DFT results

Ir3In3Ge4 (space group Im-3m), (100) surface by r2SCAN → work function 4.2 eV
titanium trialuminide (space group I4/mmm), (118) surface plane by r2SCAN → work function 4.3 eV
TaPd2Pt (space group I4/mmm), (116) surface by r2SCAN → work function 4.5 eV
Re2RuB6 (space group Cmcm), (010) surface by r2SCAN → work function 4.9 eV
KZn2Sb2 (space group I4/mmm), (105) surface by r2SCAN → work function 3.9 eV
RuRe$_{3}$Y$_{2}$ (space group P6$_{3}$/mmc), (10-10) surface plane by r2SCAN → work function 3.0 eV
TiPt$_{2}$O$_{6}$ (space group P4$_{2}$/mnm), (110) surface plane by r2SCAN → work function 6.8 eV
TiW3 (space group R-3m), (11-26) surface by r2SCAN → work function 3.9 eV
Nb$_{3}$C (space group Pmmn), (210) surface plane by r2SCAN → work function 3.9 eV
Cu$_{4}$Zr$_{5}$ (space group I4/mmm), (112) surface plane by r2SCAN → work function 3.4 eV
Ta$_{4}$As$_{3}$ (space group C2/m), (100) surface plane by r2SCAN+rVV10 → work function 4.1 eV
Ta3Os (space group Pm-3n), (111) surface by r2SCAN → work function 4.0 eV
Os$_{4}$PrB$_{4}$ (space group P4$_{2}$/n), (310) surface plane by r2SCAN → work function 4.5 eV
FeNi2 (space group Cmmm), (100) surface by r2SCAN → work function 4.7 eV
LiMg2Ag (space group Fm-3m), (110) surface by r2SCAN → work function 3.9 eV
Au$_{6}$HfSc$_{2}$ (space group I4/mmm), (112) surface plane by PBEsol → work function 4.1 eV
Sn$_{2}$Ru$_{2}$La (space group P4/nmm), (211) surface plane by r2SCAN → work function 3.9 eV
Al$_{2}$Cu$_{2}$Li$_{5}$ (space group P-3m1), (0001) surface plane by r2SCAN → work function 2.8 eV
MoW (space group Cmmm), (111) surface plane by r2SCAN → work function 4.7 eV
Au$_{5}$Ca (space group F-43m), (100) surface plane by r2SCAN → work function 4.7 eV
Sb$_{2}$Te (space group P-3m1), (01-11) surface plane by r2SCAN+rVV10 → work function 4.6 eV
Nb2BSe (space group P63/mmc), (0001) surface by r2SCAN → work function 5.0 eV
Li2NiSi (space group P42/mmc), (100) surface, no spin by r2SCAN → work function 2.6 eV
Sn$_{4}$Sb (space group I4$_{1}$/a), (121) surface plane by r2SCAN → work function 4.7 eV
CoRu2B (space group Pnma), (001) surface by r2SCAN → work function 4.9 eV
HfTiNb3Tc (space group P4mm), (100) surface by PBEsol → work function 3.9 eV
Pt$_{2}$CoFe (space group P4/mmm), (110) surface plane by r2SCAN → work function 4.7 eV
Tc$_{4}$MoSi$_{3}$ (space group I4/mcm), (001) surface plane by r2SCAN → work function 4.5 eV
TiHfN$_{2}$ (space group P6$_{3}$/mmc), (10-12) surface plane by r2SCAN → work function 3.9 eV
AlCa$_{3}$O (space group Pm-3m), (110) surface plane by PBEsol → work function 2.5 eV
Hf3BN2 (space group Immm), (105) surface by r2SCAN → work function 2.9 eV
CuHfSi (space group I4/mmm), (114) surface plane by r2SCAN → work function 4.0 eV